formula & symmetry & case & method & remark & lowest principal value of the elastic dipole (positive if it expands the crystal) (charge -1, Fermi level at the valence band top) [eV] & middle principal value of the elastic dipole (positive if it expands the crystal) (charge -1, Fermi level at the valence band top) [eV] & highest principal value of the elastic dipole (positive if it expands the crystal) (charge -1, Fermi level at the valence band top) [eV] \\
\hline
4H-silicon carbide & P6$_{3}$mc & point defect Ir$_{\mathrm{i}}$, in its lowest form at each charge & DFT-r2SCAN & not checked against measurements & 20.4 & 26.4 & 40.3 \\